First-principles data

With r²SCAN+SOC, we obtain for In2TeSe4 in I4/m an intrinsic Seebeck coefficient at 900 K with DOS scattering of -891 μV/K.
With PBEsol+SOC, we obtain for Sc3Zr3IrTe2 in P-62m an energy below which phonons contribute half of the electrical resistivity at 77 K of 7.5 meV.
With r²SCAN+rVV10, we obtain for HgCd2SeS2 in Cmc21 a vibrational contribution to the free energy at 50 K of 26 meV/atom, a vibrational contribution to the free energy at 100 K of 18 meV/atom, a vibrational contribution to the free energy at 200 K of -8 meV/atom, a vibrational contribution to the free energy at 298 K of -46 meV/atom, a vibrational contribution to the free energy at 600 K of -205 meV/atom and a vibrational contribution to the free energy at 1000 K of -474 meV/atom.
Calculations on Al4As2O9 in Pbam with r2SCAN meta-GGA yield a per cent change in a-axis length for a unit-cell volume change of 1 per cent of 0.41, a percent change in lattice parameter b per 1% change in volume of 0.38 and a percentage lattice strain Δc/c at 1% volume dilatation of 0.22.
With r2SCAN meta-GGA, we obtain for B-type aluminium metaphosphate (temperature: 600 K) a cubic force at classical thermal amplitudes (% of harmonic) of 17, a four-phonon percentage of the total scattering rate of heat-carrying phonons of 31 and a wave-like tunneling share of κ_L in percent of 42.
Calculations on Cu2ZnSiTe2Se2 in Fmm2 (at 600 K) with r2SCAN meta-GGA yield a lattice contribution to the thermal conductivity along a within one grain of size 100 nm of 1.6 W/m-K, a grain-interior phonon thermal conductivity parallel to b at 100 nm grain size of 1.7 W/m-K and a single-grain lattice thermal conductivity κ_l (c axis, 100 nm grain) of 1.3 W/m-K.
With HSE06+SOC, we obtain for holes in Cs4CaMg3F12 in R-3m (remark: The holes are so heavy that they may hop rather than move in bands, which the calculation assumes) a thermopower at 900 K for a doping level of 1e+18 cm⁻³ of 880 μV/K, a thermopower at 900 K for a doping level of 1e+19 cm⁻³ of 682 μV/K, a thermopower at 900 K for a doping level of 1e+20 cm⁻³ of 483 μV/K and a thermopower at 900 K for a doping level of 1e+21 cm⁻³ of 285 μV/K.
Calculations on YbPdTl in P-62m with PBEsol+SOC yield a maximum phonon energy of 19 meV.
With r2SCAN meta-GGA, we obtain for Ni2TaAl in Fm-3m a zero-point lattice expansion ΔV/V of 0.39 % of volume, a volume V at T = 300 K of 13.20 Å3/atom, a density at 300 K of 10.23 g/cm3, a bulk modulus without zero-point or thermal effects of 210 GPa, a B(0 K) of 207 GPa and a B(300 K) of 202 GPa.
With r²SCAN+U+rVV10, we obtain for O1-nickel(IV) oxide in P-3m1 (temperature: 600 K) a wavenumber below which vibrational modes carry 50% of the heat current of 184 1/cm and a wavenumber below which vibrational modes carry 90% of the heat current of 346 1/cm.
As measured, Zr (P6/mmm) has a superconducting temperature of 0.65 K (ω, magnetic). As measured, Zr (hcp, P63/mmc) has an electron–phonon coupling constant of 0.41 (by McMillan's formula, Coulomb pseudopotential taken as 0.13). With r2SCAN meta-GGA, we obtain for omega-Zr in P6/mmm an EPC constant λ of 0.56, a partial λ of the lowest three phonon branches relative to λ_tot of 40 %, a SC transition temperature (Tc) of 1.9 K, a T_c (anisotropic) of 2.1 K, a superconducting transition temperature from the McMillan formula of 2.1 K and an Allen–Dynes T_c of 2.1 K.
Calculations on monazite-type lanthanum orthoarsenate (temperature: 300 K) with r2SCAN meta-GGA yield a lattice contribution to the thermal conductivity along a within one grain of size 100 nm of 2.6 W/m-K, a grain-interior phonon thermal conductivity parallel to b at 100 nm grain size of 2.1 W/m-K and a single-grain lattice thermal conductivity κ_l (c axis, 100 nm grain) of 2.3 W/m-K.
Calculations on Fe2P2O7 (iron(II) diphosphate) in P-1 with r²SCAN+U and HSE06 yield a total (electronic + ionic) dielectric constant of 9.7.
Calculations on Sr4SbNTe in Cmcm with r²SCAN and r²SCAN+rVV10 yield a high-frequency relative permittivity of 6.90, an ε_ion of 12.0, a refractive index n of 2.63, a birefringence magnitude of 0.085, a sub-bandgap reflectance of 0.201 and an electronic dipole polarizability of 34.3 Å³ per formula unit.
With r²SCAN+rVV10 and r²SCAN, we obtain for SrTeSe2 in Pm a maximum thickness-shear electromechanical coupling coefficient k² of 10.6 %, a maximum effective transverse piezoelectric stress constant of a clamped thin film of 1.11 C m⁻² and a (e_31,f²/ε)_max of 3.4 GPa.
Calculations on Ga2GeSe in I-42d (temperature: 300 K) with r2SCAN meta-GGA yield a cubic force at classical thermal amplitudes (% of harmonic) of 18, a four-phonon percentage of the total scattering rate of heat-carrying phonons of 10 and a wave-like tunneling share of κ_L in percent of 2.